Computed values

Crystal & Space group & Method & Result & measured \\
\hline
Ag2O3 & Fdd2 & Boltzmann equation in r2SCAN & fractional contribution of intermode tunnelling to κ$_{ph}$ at T = 300 K from the phonon Boltzmann equation in r2SCAN 1.60 %; ratio of κ$_L$ in the most conductive direction to that in the least conductive at 300 K (Boltzmann transport, r²SCAN) 2.59; lattice thermal conductivity along the least conductive direction at 300 K (BTE, r2SCAN) 12.98 W m-1 K-1; average phonon linewidth-to-frequency ratio at 300 K from the Boltzmann transport equation with r2SCAN 0.54 %; average κ$_L$ at 300 K (BTE, r2SCAN) 23.58 W m-1 K-1; r2SCAN orientationally averaged lattice thermal conductivity κ$_{lat}$ for 20 nm grains at 300 K 5.4 W m-1 K-1 & - \\
TiOS & P213 & Boltzmann equation in r2SCAN & fractional contribution of intermode tunnelling to κ$_{ph}$ at T = 300 K from the phonon Boltzmann equation in r2SCAN 2.83 %; ratio of κ$_L$ in the most conductive direction to that in the least conductive at 300 K (Boltzmann transport, r²SCAN) 1.00; lattice thermal conductivity along the least conductive direction at 300 K (BTE, r2SCAN) 9.08 W m-1 K-1; average phonon linewidth-to-frequency ratio at 300 K from the Boltzmann transport equation with r2SCAN 1.18 %; κ$_l$,avg at T = 300 K (r²SCAN) 9.08 W m-1 K-1 & - \\
SnCdCu$_2$SeS$_3$ & Cm, monoclinic & Boltzmann equation in r2SCAN & fractional contribution of intermode tunnelling to κ$_{ph}$ at T = 300 K from the phonon Boltzmann equation in r2SCAN 2.03 %; ratio of the largest to the smallest principal lattice thermal conductivity at 300 K calculated with r2SCAN 1.22; lattice thermal conductivity along the least conductive direction at 300 K (r2SCAN) 4.79 W m-1 K-1; r2SCAN average phonon linewidth-to-frequency ratio at 300 K 3.2 %; average κ$_L$ at 300 K (BTE, r2SCAN) 5.25 W m-1 K-1 & - \\
CuGePS & R3m & Boltzmann equation in r2SCAN & fractional contribution of intermode tunnelling to κ$_{ph}$ at T = 300 K from the phonon Boltzmann equation in r2SCAN 0.00 %; average phonon linewidth-to-frequency ratio at 300 K from the Boltzmann transport equation with r2SCAN 1.20 % & - \\
MoCa$_3$N$_4$ & Pmn2$_1$, orthorhombic & Boltzmann equation in r2SCAN & fractional contribution of intermode tunnelling to κ$_{ph}$ at T = 300 K from the phonon Boltzmann equation in r2SCAN 2.98 %; ratio of κ$_L$ in the most conductive direction to that in the least conductive at 300 K (Boltzmann transport, r²SCAN) 1.91; lattice thermal conductivity along the least conductive direction at 300 K (BTE, r2SCAN) 7.40 W m-1 K-1; average phonon linewidth-to-frequency ratio at 300 K from the Boltzmann transport equation with r2SCAN 1.57 %; κ$_l$,avg at T = 300 K (r²SCAN) 10.6 W m-1 K-1 & - \\
orthorhombic perovskite sodium tantalate & Pnma, orthorhombic & Boltzmann equation in r2SCAN & fractional contribution of intermode tunnelling to κ$_{ph}$ at T = 300 K from the phonon Boltzmann equation in r2SCAN 17.21 %; ratio of κ$_L$ in the most conductive direction to that in the least conductive at 300 K (Boltzmann transport, r²SCAN) 1.09; lattice thermal conductivity along the least conductive direction at 300 K (r2SCAN) 4.28 W m-1 K-1; average phonon linewidth-to-frequency ratio at 300 K from the Boltzmann transport equation with r2SCAN 3.27 %; average κ$_L$ at 300 K (BTE, r2SCAN) 4.52 W m-1 K-1 & - \\
orthorhombic distrontium silicide & Pnma, orthorhombic & Boltzmann equation in r2SCAN & fractional contribution of intermode tunnelling to κ$_{ph}$ at T = 300 K from the phonon Boltzmann equation in r2SCAN 9.00 %; ratio of the largest to the smallest principal lattice thermal conductivity at 300 K calculated with r2SCAN 1.18; lattice thermal conductivity along the least conductive direction at 300 K (r2SCAN) 1.40 W m-1 K-1; r2SCAN average phonon linewidth-to-frequency ratio at 300 K 2.2 %; average κ$_L$ at 300 K (BTE, r2SCAN) 1.53 W m-1 K-1 & - \\
HfGeTe$_4$ & Cmc2$_1$, orthorhombic & Boltzmann equation in r2SCAN+D4 & fractional contribution of intermode tunnelling to κ$_{ph}$ at T = 300 K from the phonon Boltzmann equation in r2SCAN 1.47 %; average κ$_L$ at 300 K (BTE, r2SCAN) 3.14 W m-1 K-1; mean relative phonon linewidth at 300 K (dispersion-corrected r2SCAN) 1.3 %; lattice thermal conductivity along the least conductive direction at 300 K (dispersion-corrected r2SCAN) 0.749 W m-1 K-1; ratio of κ$_L$ in the most conductive direction to that in the least conductive at 300 K (Boltzmann transport, r²SCAN) 8.45 & - \\
petedunnite (CaZnSi2O6) & C2/c & Boltzmann equation in r2SCAN & fractional contribution of intermode tunnelling to κ$_{ph}$ at T = 300 K from the phonon Boltzmann equation in r2SCAN 11.38 %; ratio of κ$_L$ in the most conductive direction to that in the least conductive at 300 K (Boltzmann transport, r²SCAN) 2.05; lattice thermal conductivity along the least conductive direction at 300 K (BTE, r2SCAN) 3.79 W m-1 K-1; r2SCAN average phonon linewidth-to-frequency ratio at 300 K 2.0 %; average κ$_L$ at 300 K (BTE, r2SCAN) 5.25 W m-1 K-1 & - \\
InCdSbTe & R3m, rhombohedral & Boltzmann equation in r2SCAN+rVV10 & fractional contribution of intermode tunnelling to κ$_{ph}$ at T = 300 K from the phonon Boltzmann equation in r2SCAN 1.05 %; ratio of κ$_L$ in the most conductive direction to that in the least conductive at 300 K (Boltzmann transport, r²SCAN) 1.05; lattice thermal conductivity along the least conductive direction at 300 K (dispersion-corrected r2SCAN) 5.27 W m-1 K-1; average phonon linewidth-to-frequency ratio at 300 K from the Boltzmann transport equation with r2SCAN 1.89 %; average κ$_L$ at 300 K (BTE, r2SCAN) 5.45 W m-1 K-1 & - \\
AlCdSbSe & R3m, rhombohedral & Boltzmann equation in r2SCAN+rVV10 & fractional contribution of intermode tunnelling to κ$_{ph}$ at T = 300 K from the phonon Boltzmann equation in r2SCAN 0.64 %; ratio of κ$_L$ in the most conductive direction to that in the least conductive at 300 K (Boltzmann transport, r²SCAN) 1.22; lattice thermal conductivity along the least conductive direction at 300 K (BTE, r2SCAN) 7.62 W m-1 K-1; average phonon linewidth-to-frequency ratio at 300 K from the Boltzmann transport equation with r2SCAN 1.06 %; average κ$_L$ at 300 K (BTE, r2SCAN) 8.75 W m-1 K-1 & - \\
Sc$_2$SeS$_2$ & Immm, orthorhombic & Boltzmann equation in r2SCAN & fractional contribution of intermode tunnelling to κ$_{ph}$ at T = 300 K from the phonon Boltzmann equation in r2SCAN 1.46 %; ratio of κ$_L$ in the most conductive direction to that in the least conductive at 300 K (Boltzmann transport, r²SCAN) 1.68; lattice thermal conductivity along the least conductive direction at 300 K (BTE, r2SCAN) 7.47 W m-1 K-1; average phonon linewidth-to-frequency ratio at 300 K from the Boltzmann transport equation with r2SCAN 1.35 %; κ$_l$,avg at T = 300 K (r²SCAN) 9.9 W m-1 K-1 & - \\
magnesium hafnate (MgHfO$_3$) & R3c, rhombohedral & Boltzmann equation in r2SCAN & fractional contribution of intermode tunnelling to κ$_{ph}$ at T = 300 K from the phonon Boltzmann equation in r2SCAN 2.29 %; ratio of the largest to the smallest principal lattice thermal conductivity at 300 K calculated with r2SCAN 1.19; lattice thermal conductivity along the least conductive direction at 300 K (r2SCAN) 11.36 W m-1 K-1; r2SCAN average phonon linewidth-to-frequency ratio at 300 K 1.3 %; average κ$_L$ at 300 K (BTE, r2SCAN) 12.08 W m-1 K-1 & - \\
RuSi$_2$ & Cmce, orthorhombic & Boltzmann equation in r2SCAN & fractional contribution of intermode tunnelling to κ$_{ph}$ at T = 300 K from the phonon Boltzmann equation in r2SCAN 2.38 %; ratio of κ$_L$ in the most conductive direction to that in the least conductive at 300 K (Boltzmann transport, r²SCAN) 1.14; lattice thermal conductivity along the least conductive direction at 300 K (BTE, r2SCAN) 18.79 W m-1 K-1; r2SCAN average phonon linewidth-to-frequency ratio at 300 K 0.4 %; average κ$_L$ at 300 K (BTE, r2SCAN) 19.93 W m-1 K-1 & - \\
gallium phosphide (GaP) & - & Boltzmann equation in r2SCAN & fractional contribution of intermode tunnelling to κ$_{ph}$ at T = 300 K from the phonon Boltzmann equation in r2SCAN 0.40 %; ratio of κ$_L$ in the most conductive direction to that in the least conductive at 300 K (Boltzmann transport, r²SCAN) 1.00; lattice thermal conductivity along the least conductive direction at 300 K (BTE, r2SCAN) 102.30 W m-1 K-1; average phonon linewidth-to-frequency ratio at 300 K from the Boltzmann transport equation with r2SCAN 0.59 %; κ$_l$,avg at T = 300 K (r²SCAN) 102.3 W m-1 K-1 & thermal conductivity = 75.2 W/(m K) (300 K) \\
ordered Ga$_{0.5}$Al$_{0.5}$P & P$\bar{4}$m2, tetragonal & Boltzmann equation in r2SCAN & fractional contribution of intermode tunnelling to κ$_{ph}$ at T = 300 K from the phonon Boltzmann equation in r2SCAN 0.10 %; ratio of κ$_L$ in the most conductive direction to that in the least conductive at 300 K (Boltzmann transport, r²SCAN) 1.32; lattice thermal conductivity along the least conductive direction at 300 K (BTE, r2SCAN) 43.28 W m-1 K-1; average phonon linewidth-to-frequency ratio at 300 K from the Boltzmann transport equation with r2SCAN 0.44 %; κ$_l$,avg at T = 300 K (r²SCAN) 52.6 W m-1 K-1 & - \\